NaYMgWO6 (P21) by DFT (r2SCAN) => largest component of the Pockels tensor 2.30 pm/V, largest product of the cubed refractive index and the Pockels coefficient 18.1 pm/V, largest n³r divided by the dielectric constant along the field 1.02 pm/V
Pb15TiO17 (Pmm2) by r²SCAN and r²SCAN+rVV10 => largest component of the Pockels tensor 1.19 pm/V, largest product of the cubed refractive index and the Pockels coefficient 17.4 pm/V, largest n³r divided by the dielectric constant along the field 1.44 pm/V
Ga2TeSe2 (I4_1md, No. 109) by r²SCAN and r²SCAN+rVV10 => largest component of the Pockels tensor 1.78 pm/V, largest product of the cubed refractive index and the Pockels coefficient 27.1 pm/V, largest n³r divided by the dielectric constant along the field 3.47 pm/V
K3Nb3O6(BO3)2 (P31m, No. 157) by DFT (r2SCAN) => largest component of the Pockels tensor 35.8 pm/V, largest product of the cubed refractive index and the Pockels coefficient 288 pm/V, largest n³r divided by the dielectric constant along the field 14.5 pm/V
BeP2 (P4_12_12, No. 92) by DFT (r2SCAN) => largest component of the Pockels tensor 0.04 pm/V, largest product of the cubed refractive index and the Pockels coefficient 1.04 pm/V, largest n³r divided by the dielectric constant along the field 0.12 pm/V
HgIn2Se4 (I-4) by r²SCAN and r²SCAN+rVV10 => largest component of the Pockels tensor 7.23 pm/V, largest product of the cubed refractive index and the Pockels coefficient 154 pm/V, largest n³r divided by the dielectric constant along the field 12.1 pm/V
MgSe (R3m, No. 160) by r²SCAN and r²SCAN+rVV10 => largest component of the Pockels tensor 0.61 pm/V, largest product of the cubed refractive index and the Pockels coefficient 5.44 pm/V, largest n³r divided by the dielectric constant along the field 0.79 pm/V
Al7Te10 (R32, No. 155) by r²SCAN and r²SCAN+rVV10 => largest component of the Pockels tensor 0.86 pm/V, largest product of the cubed refractive index and the Pockels coefficient 15.6 pm/V, largest n³r divided by the dielectric constant along the field 1.77 pm/V
AgCu2VSe4 (P-42m) by DFT (r2SCAN) => largest component of the Pockels tensor 0.25 pm/V, largest product of the cubed refractive index and the Pockels coefficient 4.95 pm/V, largest n³r divided by the dielectric constant along the field 0.70 pm/V
Bi3W2SbO12 (P1) by DFT (r2SCAN) => largest component of the Pockels tensor 20.3 pm/V, largest product of the cubed refractive index and the Pockels coefficient 274 pm/V, largest n³r divided by the dielectric constant along the field 5.34 pm/V
okayamalite (Ca2SiB2O7) by DFT (r2SCAN) => largest component of the Pockels tensor 0.44 pm/V, largest product of the cubed refractive index and the Pockels coefficient 2.27 pm/V, largest n³r divided by the dielectric constant along the field 0.25 pm/V
ordered AgGaTe1.5Se0.5 (C2, No. 5) by r²SCAN and r²SCAN+rVV10 => largest component of the Pockels tensor 8.07 pm/V, largest product of the cubed refractive index and the Pockels coefficient 234 pm/V, largest n³r divided by the dielectric constant along the field 19.8 pm/V
Zr2Ru3Sb2 (R3m, No. 160) by DFT (r2SCAN) => largest component of the Pockels tensor 1.62 pm/V, largest product of the cubed refractive index and the Pockels coefficient 180 pm/V, largest n³r divided by the dielectric constant along the field 4.29 pm/V
SrMgF4 (Cmc21) by DFT (r2SCAN) => largest component of the Pockels tensor 1.92 pm/V, largest product of the cubed refractive index and the Pockels coefficient 5.76 pm/V, largest n³r divided by the dielectric constant along the field 0.37 pm/V
β-NaFeO2-type MgSiN2 by DFT (r2SCAN) => largest component of the Pockels tensor 1.28 pm/V, largest product of the cubed refractive index and the Pockels coefficient 10.8 pm/V, largest n³r divided by the dielectric constant along the field 1.16 pm/V
Cu2MgSiSe2S2 (Fmm2) by DFT (r2SCAN) => largest component of the Pockels tensor 0.97 pm/V, largest product of the cubed refractive index and the Pockels coefficient 16.6 pm/V, largest n³r divided by the dielectric constant along the field 1.92 pm/V
Al2SnTe (I-42d) by r²SCAN and r²SCAN+rVV10 => largest component of the Pockels tensor 3.59 pm/V, largest product of the cubed refractive index and the Pockels coefficient 138 pm/V, largest n³r divided by the dielectric constant along the field 10.3 pm/V
CuBSe2 (Pna21) by DFT (r2SCAN) => largest component of the Pockels tensor 0.60 pm/V, largest product of the cubed refractive index and the Pockels coefficient 15.3 pm/V, largest n³r divided by the dielectric constant along the field 1.55 pm/V
MgSb2F12 (C2, No. 5) by r²SCAN and r²SCAN+rVV10 => largest component of the Pockels tensor 0.15 pm/V, largest product of the cubed refractive index and the Pockels coefficient 0.47 pm/V, largest n³r divided by the dielectric constant along the field 0.11 pm/V
Ag3AuS2 (R32, No. 155) by DFT (r2SCAN) => largest component of the Pockels tensor 10.0 pm/V, largest product of the cubed refractive index and the Pockels coefficient 193 pm/V, largest n³r divided by the dielectric constant along the field 13.8 pm/V
SrCaNF (R3m, No. 160) by DFT (r2SCAN) => largest component of the Pockels tensor 5.96 pm/V, largest product of the cubed refractive index and the Pockels coefficient 52.4 pm/V, largest n³r divided by the dielectric constant along the field 3.03 pm/V
BaSrMgSi2O7 (P21) by DFT (r2SCAN) => largest component of the Pockels tensor 0.64 pm/V, largest product of the cubed refractive index and the Pockels coefficient 2.95 pm/V, largest n³r divided by the dielectric constant along the field 0.36 pm/V
ZnGaON (Pmc2_1, No. 26) by DFT (r2SCAN) => largest component of the Pockels tensor 2.10 pm/V, largest product of the cubed refractive index and the Pockels coefficient 23.7 pm/V, largest n³r divided by the dielectric constant along the field 2.26 pm/V
BaLa2Ti3O10 (Cmcm, No. 63) by DFT (r2SCAN) => largest component of the Pockels tensor 0.00 pm/V, largest product of the cubed refractive index and the Pockels coefficient 0.00 pm/V, largest n³r divided by the dielectric constant along the field 0.00 pm/V
BaSi2O2N2 (Cmc21) by DFT (r2SCAN) => largest component of the Pockels tensor 1.44 pm/V, largest product of the cubed refractive index and the Pockels coefficient 9.93 pm/V, largest n³r divided by the dielectric constant along the field 0.69 pm/V
Bi7Ta3O18 (P1, No. 1) by DFT (r2SCAN) => largest component of the Pockels tensor 5.69 pm/V, largest product of the cubed refractive index and the Pockels coefficient 74.3 pm/V, largest n³r divided by the dielectric constant along the field 1.62 pm/V
monoclinic Cu2SiS3 by DFT (r2SCAN) => largest component of the Pockels tensor 6.44 pm/V, largest product of the cubed refractive index and the Pockels coefficient 157 pm/V, largest n³r divided by the dielectric constant along the field 13.6 pm/V
MgCd2O3 (Cmc2_1, No. 36) by DFT (r2SCAN) => largest component of the Pockels tensor 4.48 pm/V, largest product of the cubed refractive index and the Pockels coefficient 40.3 pm/V, largest n³r divided by the dielectric constant along the field 4.07 pm/V
Li3TaO4 (Pmn21) by DFT (r2SCAN) => largest component of the Pockels tensor 1.26 pm/V, largest product of the cubed refractive index and the Pockels coefficient 6.84 pm/V, largest n³r divided by the dielectric constant along the field 0.99 pm/V
MgGaAlTe3Se (P1) by r²SCAN and r²SCAN+rVV10 => largest component of the Pockels tensor 5.97 pm/V, largest product of the cubed refractive index and the Pockels coefficient 108 pm/V, largest n³r divided by the dielectric constant along the field 11.5 pm/V
K3VO2(SO4)2 (P2_1, No. 4) by DFT (r2SCAN) => largest component of the Pockels tensor 2.76 pm/V, largest product of the cubed refractive index and the Pockels coefficient 9.61 pm/V, largest n³r divided by the dielectric constant along the field 1.81 pm/V
YInS3 (Ama2, No. 40) by r²SCAN and r²SCAN+rVV10 => largest component of the Pockels tensor 4.28 pm/V, largest product of the cubed refractive index and the Pockels coefficient 55.6 pm/V, largest n³r divided by the dielectric constant along the field 5.06 pm/V